Calculated properties

1. gas-phase dissociative electron attachment e⁻ + Ta(NtBu)Br3 → Ta(NtBu)Br2 + Br⁻: PBE0-D3(BJ)//ωB97X-D3(BJ) (remark: not checked against measurements) thermochemical threshold energy at 0 K 1.00 eV
2. gas-phase dissociative electron attachment e⁻ + MoCpF2 → MoCpF + F⁻: B2GP-PLYP-D3(BJ)//ωB97X-D3(BJ) (remark: not checked against measurements; a ground state's spin is unsure) thermochemical threshold energy at 0 K 1.34 eV
3. gas-phase dissociative electron attachment e⁻ + GaMe2I → GaMe2⁻ + I: r2SCAN-D4//ωB97X-D3(BJ) (remark: not checked against measurements) thermochemical threshold energy at 0 K 2.53 eV
4. gas-phase ion-pair formation e⁻ + Hf(MeCp) → Hf⁺ + MeCp⁻ + e⁻: PBE0-D3(BJ)//ωB97X-D3(BJ) (remark: not checked against measurements; an atom's spin-orbit lowering may be too small) thermochemical threshold energy at 0 K 9.24 eV
5. the gas-phase dissociative ionization e⁻ + PO(OH) → PO⁺ + OH + 2 e⁻: ωB97M-V//ωB97X-D3(BJ) (remark: not checked against measurements) thermochemical threshold energy at 0 K 13.10 eV
6. gas-phase dissociative ionization e⁻ + LaCp2 → LaCp⁺ + Cp + 2 e⁻: ωB97M-V//ωB97X-D3(BJ) (remark: not checked against measurements) thermochemical threshold energy at 0 K 9.01 eV
7. gas-phase DEA channel Mo(NH$_{3}$) + e⁻ → Mo⁻ + NH$_{3}$: r2SCAN-D4//ωB97X-D3(BJ) (remark: not checked against measurements; a ground state's spin is unsure) thermochemical threshold energy at 0 K -0.10 eV
8. the gas-phase ion-pair formation e⁻ + ZnMe(O2CH) → Zn(O2CH)⁻ (rearranged) + CH3⁺ + e⁻: CCSD(T)//ωB97X-D3(BJ) (remark: not checked against measurements) thermochemical threshold energy at 0 K 11.12 eV
9. gas-phase dissociative electron attachment e⁻ + SiMe3(vinyl) → SiMe2(vinyl)⁻ + CH3: CCSD(T)//ωB97X-D3(BJ) (remark: not checked against measurements) thermochemical threshold energy at 0 K 2.81 eV
10. the gas-phase dissociative ionization e⁻ + GeMe3(OSiMe3) → GeMe2(OSiMe3)⁺ + CH3 + 2 e⁻: r2SCAN-D4//ωB97X-D3(BJ) (remark: not checked against measurements) thermochemical threshold energy at 0 K 9.40 eV
11. e + CrOBr$_{3}$ → Br + CrOBr$_{2}$+ + 2e (dissociative ionization, gas phase): r2SCAN-D4//ωB97X-D3(BJ) (remark: not checked against measurements) thermochemical threshold energy at 0 K 11.84 eV
12. reaction PbF$_{3}$(g) + e⁻ → PbF$_{2}$(g) + F⁻(g): B2GP-PLYP-D3(BJ)//ωB97X-D3(BJ) (remark: not checked against measurements) thermochemical threshold energy at 0 K -2.07 eV
13. gas-phase dissociative electron attachment e⁻ + InHMeCl → InHCl⁻ + CH3: r2SCAN-D4//ωB97X-D3(BJ) (remark: not checked against measurements) thermochemical threshold energy at 0 K 0.33 eV
14. gas-phase dissociative ionization e⁻ + WMe6 → WMe5 + CH3⁺ + 2 e⁻: B2GP-PLYP-D3(BJ)//ωB97X-D3(BJ) (remark: not checked against measurements) thermochemical threshold energy at 0 K 11.33 eV
15. gas-phase dissociative ionization e⁻ + SiHEt → SiH⁺ + C2H5 + 2 e⁻: B2GP-PLYP-D3(BJ)//ωB97X-D3(BJ) (remark: not checked against measurements) thermochemical threshold energy at 0 K 10.69 eV
16. IrCl(OH)⁻ formation by electron attachment to gas-phase IrCl2(OH) with loss of a neutral chlorine atom: PBE0-D3(BJ)//ωB97X-D3(BJ) (remark: not checked against measurements; a ground state's spin is unsure) thermochemical threshold energy at 0 K 0.39 eV
17. the gas-phase dissociative ionization e⁻ + Ir(hfac)(C2H4) → Ir(C2H4)⁺ + hfac + 2 e⁻, hfac: hexafluoroacetylacetonato: B2GP-PLYP-D3(BJ)//ωB97X-D3(BJ) (remark: not checked against measurements) thermochemical threshold energy at 0 K 11.77 eV
18. electron-impact ion-pair formation from gas-phase GaF$_{3}$(C$_{2}$H$_{4}$) producing GaF$_{3}$⁻ and C$_{2}$H$_{4}$⁺: ωB97M-V//ωB97X-D3(BJ) (remark: not checked against measurements) thermochemical threshold energy at 0 K 9.10 eV
19. the gas-phase dissociative ionization e⁻ + NiCl2(py) → NiCl(py)⁺ + Cl + 2 e⁻, py: pyridine: ωB97M-V//ωB97X-D3(BJ) (remark: not checked against measurements) thermochemical threshold energy at 0 K 10.71 eV
20. formation of the C⁺/NH⁻ ion pair in electron collisions with free HNC molecules, parent molecule: hydrogen isocyanide: CCSD(T)//ωB97X-D3(BJ) (remark: not checked against measurements) thermochemical threshold energy at 0 K 19.87 eV
21. I⁻ + BH$_{2}$⁺ ion-pair channel of gas-phase BH$_{2}$I under electron impact: B2GP-PLYP-D3(BJ)//ωB97X-D3(BJ) (remark: not checked against measurements) thermochemical threshold energy at 0 K 8.92 eV
22. e + OF → O+ + F- + e (ion-pair production, gas phase): CCSD(T)//ωB97X-D3(BJ) (remark: not checked against measurements) thermochemical threshold energy at 0 K 12.28 eV
23. H⁻ + B(AsH$_{3}$)⁺ ion-pair channel of gas-phase BH(AsH$_{3}$) under electron impact: CCSD(T)//ωB97X-D3(BJ) (remark: not checked against measurements; a ground state's spin is unsure; a species has a lower, rearranged form; the neutral has a lower form) thermochemical threshold energy at 0 K 9.43 eV
24. reaction ReO$_{2}$Cl$_{2}$(g) + e⁻ → ReOCl$_{2}$(g) + O⁻(g): PBE0-D3(BJ)//ωB97X-D3(BJ) (remark: not checked against measurements) thermochemical threshold energy at 0 K 4.27 eV